Relaxed structures from a DFT study of Mo on Si's site at the Lomer edge dislocation in Si (Fd-3m)

They can include metastable forms and reference structures, such as a clean host or a free molecule. Learned potentials proposed many of the starting structures, and made any amorphous part.

The defect in the dipole's cell (MoSi559, net moment 2 μB), relaxed in r2SCAN:
560
Lattice="19.118 -19.3038 -1.9265 19.1181 19.3038 1.9234 0 0 15.3992" pbc="T T T"
Si 19.193 -17.246 -0.002
Si 21.212 -15.865 -0.002
Si 17.383 -15.84 -0.002
Si 15.885 -11.678 -0.003
Si 19.622 -11.738 -0.003
Si 23.466 -11.732 -0.003
Si 12.107 -11.568 -0.01
Si 25.448 -10.37 -0.003
Si 14.034 -10.3 -0.006
Si 17.777 -10.317 -0.003
Si 21.548 -10.345 -0.003
Si 8.275 -6.473 -0.003
Si 12.111 -6.48 -0.004
Si 15.829 -6.306 -0.002
Si 19.539 -6.184 -0.003
Si 23.404 -6.163 -0.003
Si 27.358 -6.037 -0.002
Si 31.282 -6.04 -0.001
Si 10.195 -5.238 -0.002
Si 6.494 -5.02 -0.002
Si 13.896 -5.028 -0.002
Si 17.584 -4.811 -0.003
Si 21.408 -4.795 -0.005
Si 25.298 -4.739 -0.001
Si 33.339 -4.737 -0.001
Si 29.323 -4.579 0
Si 9.011 -1.24 -0.001
Si 11.395 -1.241 -0.001
Si 5.412 -0.763 0
Si 14.998 -0.761 -0.003
Si 1.537 -0.705 -0.001
Si 18.892 -0.686 -0.014
Si 35.897 -0.662 -0.004
Si 22.787 -0.607 -0.028
Si 26.737 -0.592 0.029
Si 31.952 -0.541 -0.003
Si 18.847 -18.59 1.923
Si 17.574 -14.483 1.923
Si 21.391 -14.494 1.923
Si 19.527 -13.105 1.923
Si 23.394 -13.135 1.922
Si 15.822 -12.989 1.924
Si 10.174 -9.042 1.905
Si 14.042 -9.014 1.92
Si 17.782 -8.979 1.922
Si 21.551 -8.953 1.921
Si 25.45 -8.935 1.922
Si 29.315 -8.929 1.923
Si 12.108 -7.767 1.914
Si 8.264 -7.746 1.923
Si 15.888 -7.624 1.921
Si 19.629 -7.556 1.92
Si 23.471 -7.568 1.922
Si 27.379 -7.486 1.923
Si 10.201 -3.992 1.923
Si 6.589 -3.719 1.924
Si 13.809 -3.727 1.924
Si 17.407 -3.446 1.917
Si 21.244 -3.408 1.909
Si 25.184 -3.339 1.923
Si 33.464 -3.338 1.922
Si 29.335 -3.128 1.933
Si 8.512 -2.476 1.923
Si 11.89 -2.477 1.923
Si 4.99 -2.097 1.924
Si 15.409 -2.101 1.923
Si 19.221 -2.035 1.915
Si 23.093 -1.986 1.915
Si 35.569 -2.016 1.922
Si 27.101 -1.924 1.949
Si 31.57 -1.892 1.924
Si 7.94 1.896 1.924
Si 12.457 1.895 1.923
Si 3.936 2.024 1.924
Si 16.462 2.024 1.923
Si 20.325 2.069 1.927
Si 24.119 2.086 1.943
Si 34.513 2.102 1.921
Si 27.612 2.47 1.916
Si 30.994 2.481 1.921
Si 10.197 3.11 1.923
Si 6.043 3.344 1.924
Si 14.351 3.343 1.923
Si 18.299 3.444 1.923
Si 22.133 3.47 1.917
Si 25.694 3.726 1.913
Si 32.916 3.725 1.921
Si 29.299 3.988 1.918
Si 8.258 7.483 1.924
Si 12.132 7.483 1.924
Si 16.038 7.575 1.926
Si 19.865 7.594 1.942
Si 23.62 7.629 1.923
Si 27.335 7.682 1.879
Si 10.195 8.925 1.924
Si 14.058 8.935 1.924
Si 17.945 8.977 1.933
Si 21.727 8.989 1.922
Si 25.459 9.012 1.923
Si 29.272 8.967 1.9
Si 23.684 12.998 1.922
Si 16.112 13.142 1.925
Si 19.978 13.114 1.924
Si 18.114 14.502 1.924
Si 21.931 14.491 1.923
Si 19.196 -17.246 3.848
Si 21.213 -15.865 3.848
Si 17.386 -15.839 3.848
Si 15.892 -11.675 3.849
Si 19.625 -11.737 3.848
Si 23.467 -11.732 3.847
Si 12.12 -11.559 3.849
Si 25.449 -10.37 3.847
Si 14.044 -10.293 3.849
Si 17.782 -10.312 3.849
Si 21.549 -10.343 3.847
Si 8.279 -6.472 3.849
Si 12.103 -6.495 3.848
Si 15.828 -6.308 3.845
Si 19.54 -6.181 3.841
Si 23.4 -6.165 3.847
Si 27.356 -6.038 3.847
Si 10.198 -5.237 3.848
Si 6.496 -5.022 3.849
Si 13.889 -5.038 3.847
Si 17.583 -4.809 3.843
Si 21.409 -4.791 3.838
Si 25.293 -4.74 3.848
Si 33.337 -4.734 3.848
Si 9.008 -1.243 3.848
Si 11.39 -1.245 3.849
Si 5.412 -0.763 3.849
Si 14.984 -0.766 3.847
Si 1.54 -0.706 3.849
Si 18.86 -0.704 3.847
Si 35.902 -0.662 3.847
Si 31.959 -0.541 3.848
Si 7.548 0.545 3.849
Si 12.848 0.544 3.848
Si 3.604 0.67 3.849
Si 16.792 0.669 3.848
Si 20.668 0.718 3.848
Si 34.093 0.77 3.847
Si 28.121 1.248 3.845
Si 30.502 1.248 3.847
Si 10.197 4.571 3.849
Si 6.169 4.742 3.849
Si 14.224 4.741 3.849
Si 18.118 4.812 3.849
Si 21.934 4.823 3.845
Si 25.603 5.02 3.845
Si 33.012 5.027 3.847
Si 29.304 5.235 3.844
Si 8.233 6.034 3.849
Si 12.159 6.034 3.849
Si 16.114 6.169 3.849
Si 19.979 6.203 3.849
Si 23.684 6.318 3.848
Si 27.382 6.468 3.844
Si 31.224 6.471 3.845
Si 21.728 10.325 3.847
Si 25.461 10.296 3.847
Si 19.882 11.747 3.849
Si 23.617 11.684 3.847
Si 22.12 15.848 3.848
Si 18.293 15.873 3.848
Si 20.31 17.254 3.848
Si 31.283 -6.043 3.851
Si 29.325 -4.585 3.853
Si 22.732 -0.659 3.853
Si 26.679 -0.55 3.852
Si 24.542 0.762 3.865
Si 14.061 10.369 3.85
Si 17.952 10.361 3.856
Si 16.035 11.743 3.853
Si 12.135 11.817 3.85
Si 18.847 -18.59 5.773
Si 17.574 -14.483 5.774
Si 21.391 -14.494 5.773
Si 19.527 -13.105 5.773
Si 23.394 -13.135 5.772
Si 15.821 -12.989 5.774
Si 10.176 -9.04 5.793
Si 14.045 -9.01 5.777
Si 17.786 -8.972 5.774
Si 21.55 -8.951 5.773
Si 25.45 -8.935 5.772
Si 29.315 -8.929 5.772
Si 12.109 -7.765 5.783
Si 8.265 -7.745 5.775
Si 15.891 -7.618 5.775
Si 23.471 -7.568 5.772
Si 19.634 -7.546 5.773
Si 27.377 -7.485 5.772
Si 10.198 -3.993 5.774
Si 6.587 -3.72 5.774
Si 13.805 -3.729 5.771
Si 17.395 -3.456 5.772
Si 21.222 -3.434 5.772
Si 25.172 -3.344 5.772
Si 33.464 -3.338 5.773
Si 29.323 -3.117 5.772
Si 8.51 -2.476 5.773
Si 11.887 -2.478 5.774
Si 4.99 -2.097 5.774
Si 15.403 -2.103 5.772
Si 19.205 -2.05 5.773
Si 23.066 -2.026 5.773
Si 35.569 -2.016 5.772
Si 27.069 -1.9 5.772
Si 31.569 -1.892 5.773
Si 7.94 1.896 5.774
Si 12.454 1.895 5.774
Si 3.937 2.024 5.774
Si 16.457 2.022 5.773
Si 20.315 2.062 5.773
Si 24.106 2.103 5.773
Si 34.517 2.103 5.772
Si 27.62 2.477 5.772
Si 30.998 2.481 5.773
Si 10.196 3.11 5.774
Si 6.044 3.344 5.774
Si 14.349 3.342 5.774
Si 18.296 3.44 5.773
Si 22.122 3.47 5.773
Si 25.7 3.723 5.773
Si 32.92 3.726 5.772
Si 29.307 3.994 5.772
Si 8.258 7.482 5.774
Si 12.134 7.482 5.774
Si 16.042 7.571 5.774
Si 19.882 7.569 5.773
Si 23.614 7.628 5.773
Si 27.374 7.742 5.773
Si 10.196 8.924 5.774
Si 14.061 8.933 5.773
Si 17.957 8.962 5.774
Si 21.726 8.991 5.773
Si 25.457 9.014 5.773
Si 29.304 9.007 5.773
Si 23.686 12.996 5.772
Si 16.11 13.147 5.774
Si 19.98 13.114 5.773
Si 18.114 14.502 5.773
Si 21.933 14.491 5.773
Si 19.194 -17.246 7.698
Si 21.212 -15.865 7.698
Si 17.383 -15.84 7.698
Si 15.886 -11.676 7.699
Si 19.622 -11.737 7.698
Si 23.466 -11.732 7.697
Si 12.108 -11.567 7.707
Si 25.448 -10.37 7.697
Si 14.035 -10.298 7.702
Si 17.779 -10.313 7.698
Si 21.547 -10.344 7.698
Si 8.275 -6.472 7.702
Si 12.112 -6.479 7.702
Si 15.831 -6.303 7.702
Si 19.541 -6.18 7.704
Si 23.401 -6.165 7.698
Si 27.356 -6.037 7.697
Si 31.283 -6.043 7.693
Si 10.196 -5.238 7.7
Si 6.494 -5.02 7.7
Si 13.897 -5.027 7.701
Si 17.586 -4.806 7.703
Si 21.41 -4.79 7.707
Si 25.293 -4.74 7.697
Si 33.339 -4.737 7.696
Si 29.325 -4.585 7.691
Si 9.008 -1.242 7.698
Si 11.39 -1.244 7.699
Si 5.412 -0.763 7.699
Si 14.983 -0.767 7.697
Si 1.539 -0.706 7.699
Si 18.86 -0.704 7.699
Si 22.732 -0.658 7.692
Si 35.902 -0.663 7.697
Si 26.679 -0.55 7.693
Si 31.959 -0.54 7.696
Si 7.548 0.546 7.699
Si 12.848 0.545 7.699
Si 3.604 0.67 7.699
Si 16.791 0.668 7.698
Si 20.668 0.718 7.697
Si 24.542 0.763 7.681
Si 34.093 0.77 7.696
Si 28.121 1.248 7.699
Si 30.502 1.249 7.698
Si 10.197 4.571 7.699
Si 6.169 4.742 7.699
Si 14.224 4.74 7.699
Si 18.118 4.812 7.698
Si 21.934 4.823 7.701
Si 25.603 5.02 7.701
Si 33.011 5.027 7.698
Si 29.303 5.235 7.701
Si 8.233 6.034 7.699
Si 12.159 6.034 7.699
Si 16.114 6.169 7.699
Si 19.979 6.203 7.698
Si 23.684 6.318 7.698
Si 27.382 6.469 7.701
Si 31.224 6.471 7.699
Si 21.728 10.326 7.699
Si 25.462 10.296 7.698
Si 14.063 10.367 7.698
Si 17.952 10.361 7.692
Si 16.035 11.743 7.695
Si 19.882 11.747 7.698
Si 23.618 11.685 7.699
Si 12.137 11.813 7.699
Si 22.12 15.847 7.698
Si 18.293 15.873 7.698
Si 20.31 17.254 7.698
Si 18.843 -18.59 9.623
Si 17.565 -14.484 9.624
Si 21.387 -14.494 9.623
Si 19.521 -13.106 9.623
Si 23.391 -13.135 9.622
Si 15.811 -12.99 9.624
Si 10.179 -9.031 9.629
Si 14.045 -9.01 9.625
Si 17.783 -8.978 9.624
Si 21.551 -8.952 9.623
Si 25.45 -8.934 9.622
Si 29.315 -8.929 9.622
Si 12.113 -7.76 9.626
Si 8.259 -7.749 9.626
Si 15.89 -7.621 9.624
Si 19.63 -7.556 9.625
Si 23.471 -7.567 9.623
Si 27.379 -7.485 9.622
Si 10.2 -3.99 9.625
Si 6.588 -3.718 9.625
Si 13.812 -3.721 9.626
Si 17.407 -3.445 9.629
Si 21.244 -3.407 9.636
Si 25.184 -3.338 9.621
Si 33.465 -3.339 9.621
Si 29.335 -3.128 9.611
Si 8.512 -2.474 9.624
Si 11.89 -2.476 9.625
Si 4.989 -2.096 9.624
Si 15.411 -2.097 9.625
Si 19.222 -2.034 9.631
Si 23.092 -1.985 9.631
Si 35.569 -2.016 9.622
Si 27.101 -1.924 9.596
Si 31.571 -1.893 9.62
Si 7.94 1.896 9.624
Si 12.457 1.895 9.624
Si 3.936 2.024 9.624
Si 16.462 2.024 9.623
Si 20.324 2.069 9.619
Si 24.12 2.086 9.603
Si 34.513 2.102 9.622
Si 27.612 2.47 9.629
Si 30.994 2.481 9.624
Si 10.197 3.11 9.624
Si 6.043 3.344 9.623
Si 14.351 3.343 9.624
Si 18.299 3.444 9.624
Si 22.133 3.47 9.629
Si 25.694 3.726 9.633
Si 32.916 3.725 9.623
Si 29.299 3.988 9.627
Si 8.257 7.482 9.624
Si 12.132 7.483 9.623
Si 16.039 7.574 9.622
Si 19.865 7.594 9.605
Si 23.62 7.629 9.623
Si 10.195 8.925 9.623
Si 14.059 8.934 9.624
Si 17.945 8.977 9.615
Si 21.727 8.989 9.624
Si 25.459 9.013 9.623
Si 29.272 8.968 9.644
Si 23.684 12.998 9.624
Si 16.112 13.142 9.622
Si 19.978 13.114 9.623
Si 18.114 14.502 9.623
Si 21.931 14.491 9.623
Si 27.336 7.683 9.666
Si 19.18 -17.244 11.548
Si 21.204 -15.865 11.547
Si 17.363 -15.841 11.547
Si 15.887 -11.678 11.548
Si 19.623 -11.738 11.548
Si 23.466 -11.732 11.547
Si 12.113 -11.562 11.548
Si 25.448 -10.369 11.547
Si 14.039 -10.297 11.548
Si 17.778 -10.316 11.548
Si 21.548 -10.345 11.547
Si 8.275 -6.471 11.549
Si 12.11 -6.48 11.549
Si 15.829 -6.306 11.548
Si 19.539 -6.184 11.548
Si 23.404 -6.163 11.547
Si 27.358 -6.037 11.546
Si 31.282 -6.04 11.546
Si 10.195 -5.237 11.549
Si 6.493 -5.019 11.549
Si 13.896 -5.027 11.549
Si 17.585 -4.81 11.548
Si 21.408 -4.795 11.55
Si 25.298 -4.738 11.545
Si 33.338 -4.737 11.547
Si 29.323 -4.579 11.545
Si 9.011 -1.239 11.548
Si 11.395 -1.24 11.549
Si 5.411 -0.762 11.549
Si 1.537 -0.705 11.55
Si 35.897 -0.662 11.547
Si 26.737 -0.592 11.516
Si 31.952 -0.542 11.547
Si 7.548 0.546 11.549
Si 12.858 0.546 11.549
Si 3.602 0.67 11.549
Si 24.696 0.771 11.501
Si 34.086 0.767 11.546
Si 30.496 1.249 11.55
Si 10.195 4.572 11.549
Si 6.167 4.742 11.549
Si 14.221 4.743 11.548
Si 18.112 4.823 11.542
Si 21.885 4.892 11.506
Si 32.997 5.027 11.548
Si 8.231 6.035 11.549
Si 12.156 6.035 11.549
Si 16.107 6.174 11.55
Si 19.943 6.246 11.527
Si 23.691 6.308 11.54
Si 21.724 10.325 11.548
Si 14.06 10.37 11.548
Si 17.953 10.359 11.546
Si 16.036 11.742 11.548
Si 19.88 11.747 11.548
Si 23.615 11.684 11.548
Si 12.134 11.818 11.547
Si 22.119 15.848 11.548
Si 18.292 15.873 11.548
Si 20.31 17.255 11.548
Si 15 -0.76 11.55
Si 18.892 -0.686 11.561
Si 22.787 -0.606 11.575
Si 16.812 0.677 11.551
Si 20.705 0.753 11.557
Si 28.121 1.244 11.56
Si 29.272 5.221 11.561
Si 27.295 6.365 11.591
Si 31.199 6.458 11.554
Si 25.455 10.292 11.551
Si 25.51 4.858 11.658
Si 18.843 -18.59 13.473
Si 17.565 -14.484 13.471
Si 21.387 -14.494 13.472
Si 19.521 -13.107 13.472
Si 23.391 -13.135 13.471
Si 15.81 -12.992 13.472
Si 10.179 -9.031 13.468
Si 14.045 -9.01 13.472
Si 17.783 -8.978 13.472
Si 21.552 -8.952 13.472
Si 25.451 -8.934 13.472
Si 29.315 -8.928 13.472
Si 12.113 -7.76 13.471
Si 8.259 -7.749 13.472
Si 15.891 -7.621 13.473
Si 19.631 -7.555 13.472
Si 23.473 -7.567 13.472
Si 27.379 -7.484 13.472
Si 10.2 -3.99 13.473
Si 6.589 -3.717 13.474
Si 13.811 -3.722 13.473
Si 17.403 -3.452 13.472
Si 21.235 -3.419 13.472
Si 25.191 -3.341 13.472
Si 33.464 -3.34 13.472
Si 29.33 -3.123 13.472
Si 8.513 -2.473 13.473
Si 11.89 -2.476 13.474
Si 4.989 -2.096 13.474
Si 15.412 -2.099 13.473
Si 19.217 -2.046 13.473
Si 23.091 -2.011 13.473
Si 35.568 -2.017 13.472
Si 27.093 -1.909 13.472
Si 31.569 -1.895 13.472
Mo 23.436 1.534 13.472
Si 7.939 1.897 13.474
Si 12.466 1.898 13.474
Si 3.931 2.024 13.474
Si 16.49 2.033 13.474
Si 20.409 2.133 13.473
Si 34.483 2.107 13.471
Si 27.455 2.445 13.472
Si 30.935 2.5 13.472
Si 10.2 3.111 13.474
Si 6.041 3.344 13.473
Si 14.364 3.348 13.474
Si 25.255 3.286 13.473
Si 18.326 3.468 13.474
Si 22.161 3.672 13.473
Si 32.876 3.727 13.471
Si 29.18 3.954 13.472
Si 8.257 7.483 13.473
Si 12.132 7.483 13.474
Si 16.037 7.577 13.473
Si 19.87 7.585 13.473
Si 23.606 7.614 13.473
Si 27.351 7.703 13.472
Si 10.195 8.925 13.473
Si 14.057 8.937 13.473
Si 17.948 8.972 13.473
Si 21.726 8.989 13.473
Si 25.45 9.001 13.472
Si 29.284 8.982 13.472
Si 23.683 12.998 13.473
Si 16.112 13.142 13.473
Si 19.977 13.114 13.473
Si 18.113 14.502 13.473
Si 21.93 14.491 13.473
Si 25.51 4.859 15.287
Si 7.548 0.546 15.398
Si 12.857 0.546 15.398
Si 3.603 0.67 15.399
Si 16.811 0.676 15.396
Si 20.705 0.752 15.388
Si 24.695 0.771 15.444
Si 34.086 0.768 15.397
Si 28.121 1.244 15.384
Si 30.496 1.25 15.394
Si 10.195 4.572 15.398
Si 6.167 4.742 15.398
Si 14.221 4.743 15.399
Si 18.112 4.824 15.404
Si 21.886 4.892 15.439
Si 32.996 5.026 15.395
Si 29.272 5.22 15.383
Si 8.231 6.035 15.398
Si 12.157 6.035 15.398
Si 16.106 6.174 15.397
Si 19.943 6.246 15.418
Si 23.691 6.308 15.405
Si 27.295 6.365 15.353
Si 31.199 6.458 15.388
Si 21.724 10.325 15.397
Si 25.455 10.292 15.394
Si 14.06 10.371 15.399
Si 17.953 10.359 15.401
Si 16.036 11.742 15.399
Si 19.88 11.747 15.398
Si 23.615 11.684 15.397
Si 12.134 11.819 15.399
Si 22.119 15.848 15.398
Si 18.292 15.872 15.398
Si 20.309 17.254 15.398
